Calculated properties

Sr2La4Sn3O2 in I4/mmm, (101) surface, 4.8 Å film; DFT-r2SCAN; surface energy σ: 0.71 J/m²
Np2NSb in R-3m, rhombohedral, (11-20)-oriented surface, t_film = 5.0 Å; DFT-PBEsol; surface energy σ: 1.35 J/m²
In2CuAgSe4 in I-42m, tetragonal, (100)-oriented surface, t_film = 14.8 Å; DFT-HSE06 (remark: doubtful: it includes the strain energy of another functional's geometry); surface energy σ: 0.77 J/m²
Sc2Hf2Co3 in R-3m, (0001) surface, 14.0 Å film; PET-OMat-S (machine-learned potential); surface energy σ: 1.40 J/m²
Ni2YGe in P63/mmc, hexagonal, (10-10)-oriented surface, t_film = 7.0 Å; MACE-MPA-0 (machine-learned potential); surface energy σ: 1.72 J/m²
HfV2Ga4 in I4/mmm, (101) surface, 4.0 Å film; PET-OMAD-S (machine-learned potential); surface energy σ: 1.49 J/m²
Heusler GaNi2Hf, (110)-oriented surface, t_film = 6.4 Å; SevenNet-l3i5 (machine-learned potential); surface energy σ: 1.32 J/m²
LaZn4 in Cmcm, (100) surface, 9.4 Å film; MACE-MPA-0 (machine-learned potential); surface energy σ: 1.02 J/m²
Pt5Y4Ca in P4/mmm, tetragonal, (101)-oriented surface, t_film = 10.2 Å; DFT-r2SCAN; surface energy σ: 1.53 J/m²
HgSnS2 in P-1, triclinic, (001)-oriented surface, t_film = 9.2 Å; DFT-r2SCAN; surface energy σ: 0.38 J/m²
RbSbF3Br in P-1, triclinic, (010)-oriented surface, t_film = 13.6 Å; SevenNet-l3i5 (machine-learned potential); surface energy σ: 0.11 J/m²
MoNb2Hf in P4/mmm, tetragonal, (110)-oriented surface, t_film = 6.8 Å; r2SCAN+SOC; surface energy σ: 2.22 J/m²
BaIrGe in P213, (001) surface, 6.7 Å film; DFT-HSE06 (remark: doubtful: it includes the strain energy of another functional's geometry); surface energy σ: 0.74 J/m²
Ni2RhSc3 in P4/mmm, tetragonal, (110)-oriented surface, t_film = 8.9 Å; DFT-r2SCAN; surface energy σ: 1.51 J/m²
TlYSSe in P63mc, hexagonal, (11-20)-oriented surface, t_film = 4.0 Å; r2SCAN+SOC (remark: doubtful: it includes the strain energy of another functional's geometry); surface energy σ: 0.50 J/m²
rocksalt gadolinium monobismuthide, (001)-oriented surface, t_film = 15.7 Å; DFT-PBEsol; surface energy σ: 0.58 J/m²
PbBrI in Pnma, orthorhombic, (010)-oriented surface, t_film = 11.2 Å; HSEsol (remark: doubtful: it includes the strain energy of another functional's geometry); surface energy σ: 0.22 J/m²
KSnBr3 in Cmcm, (100) surface, 4.3 Å film; PET-OMAD-S (machine-learned potential); surface energy σ: 0.12 J/m²
Zn6Cu5Pd in Cmmm, orthorhombic, (010)-oriented surface, t_film = 17.2 Å; DFT-r2SCAN; surface energy σ: 1.49 J/m²
Ni3Co4 in P63/m, hexagonal, (0001)-oriented surface, t_film = 4.0 Å; MEAM (force field); surface energy σ: 1.68 J/m²
ordered Ga0.5Al0.5P in P21/m, monoclinic, (001)-oriented surface, t_film = 12.9 Å; DFT-PBEsol; surface energy σ: 0.42 J/m²
Ti5Ru4Rh in P4/mmm, (110) surface, 6.5 Å film; PET-OMAD-S (machine-learned potential); surface energy σ: 2.45 J/m²
RhPdAs in P4/nmm, (100) surface, 9.6 Å film; MS-B86bl (remark: doubtful: it includes the strain energy of another functional's geometry); surface energy σ: 1.30 J/m²
ordered ScIn0.8Ga0.2 in P4/mmm, tetragonal, (110)-oriented surface, t_film = 9.0 Å; r2SCAN+SOC (remark: doubtful: it includes the strain energy of another functional's geometry); surface energy σ: 1.05 J/m²